compound & system & method & remark & result \\
\hline
α-cristobalite SiO₂(101) at a single-silanol coverage of 4.9 groups/nm² & etch step (*O)3GeF + H2O(g) → (*O)2GeF(OH) + *OH (H2O breaking the Ge-O back bond; Ge in place of the reacting Si atom), 1.63 nm² slab model & r²SCAN+rVV10 & - & vacuum-referenced highest occupied eigenvalue of the slab prior to the step -8.28 eV; position of the slab's lowest empty level prior to reaction, with the vacuum level set to zero -1.99 eV; change in outward dipole moment per cell from the initial surface to the transition state 0.13 e Å \\
non-crystalline Al₂O₃ with an adsorbate-free surface & reaction HfCl4 → HfCl3* + Cl* (dissociative adsorption), lateral cell size 1.11 nm² & r²SCAN+rVV10 & one patch of a glass that a learned potential made & position of the slab's highest filled level on the vacuum scale prior to the reaction step -7.20 eV; slab ε_LUMO referenced to the vacuum level (before reaction) -2.90 eV; change in outward dipole moment per cell from the initial surface to the transition state -0.22 e Å \\
Si(100)-(2×1) fully covered by NH₂–Si–Si–H dimers, all oriented the same way within the row & etch step (*Si)2(*SiH)Si(NH2) + HCl(g) → (*Si)2SiCl(NH2) + *SiH2 (HCl breaking the Si-Si dimer bond), 1.18 nm² slab model & r²SCAN+rVV10 & its k-points omit Γ, so the gap may be too wide & vacuum-referenced highest occupied eigenvalue of the slab prior to the step -4.53 eV; position of the slab's lowest empty level prior to reaction, with the vacuum level set to zero -3.02 eV \\
beta-Si₃N₄ (0001) with 6.0 OH and 6.0 NH groups per nm² & inhibitor layer of butanal (bound by butanal + H* → C4H9O*), 1.50 nm² surface unit cell, packing density 0.7 molecules/nm² & r²SCAN+rVV10 & one edge is a state of the slab's back; the slab has a lower form; this layer may not form & E_HOMO − E_vac of the slab -6.19 eV; lowest unoccupied eigenvalue of the slab, aligned to the vacuum level -1.51 eV \\
Ge(100)(2×1) with two H atoms per dimer (one on each Ge) & etch step (*Ge)2(*GeH)GeF + HF(g) + NH3(g) → (*Ge)(*GeH)GeF2 + *GeH + NH3(g) (HF breaking the Ge-Ge back bond, with NH3 as the proton's relay), 1.28 nm² slab model & r²SCAN+rVV10 & its k-points omit Γ, so the gap may be too wide & vacuum-referenced highest occupied eigenvalue of the slab prior to the step -5.22 eV; position of the slab's lowest empty level prior to reaction, with the vacuum level set to zero -3.83 eV; highest occupied orbital energy ε_HOMO of the slab relative to E_vac (post-step, any volatile product removed) -5.46 eV; bottom of the slab's unoccupied states relative to vacuum at the end of the step, with any evolved gas removed -4.05 eV \\
F-substituted monolayer MoS₂ with 2.9 S atoms per nm² replaced & A = 1.40 nm² per surface cell & r²SCAN+rVV10 & - & HOMO level of the slab relative to vacuum -5.09 eV; slab EC relative to the vacuum level -4.66 eV \\
amorphous HfO2 with 6.7 OH per nm² & inhibitor layer of pivalic acid (bound by tBuCOOH + OH* → C5H9O2* + H2O), 1.19 nm² cell, 0.8 molecules per nm² & r²SCAN+rVV10 & one patch of a glass that a learned potential made & E_HOMO − E_vac of the slab -5.32 eV; lowest unoccupied eigenvalue of the slab, aligned to the vacuum level -0.95 eV \\
hydroxylated wurtzite ZnO(0001) bearing 5.6 μ-OH per nm², after Br replaced 5.5 OH per nm² & A = 1.08 nm² per surface cell & HSE06//r²SCAN+rVV10 & the polar slab has an unscreened field & HOMO level of the slab relative to vacuum -8.00 eV; slab EC relative to the vacuum level -5.13 eV \\